Calculated properties

Calculations on the F_O-Y_Zr associate in zircon (ZrSiO4) (lowest formation energy configuration for each q) with HSE06 (remark: the supercell may bias an open shell's anisotropy; a charge isn't stable at this strain; not checked against measurements) yield an ε(+1/0) − E_VBM at -2% biaxial (001) strain of -0.003 eV.
With HSE06, we obtain for F on O's site next to La on Al's site in alpha-Al2O3 (space group R-3c) (in its lowest form at each charge) (remark: its two charges lie on unlike sites or axes; it may have changed its form; not checked against measurements) an ε(+1/-1) − E_VBM at -2% biaxial (001) strain of 6.960 eV.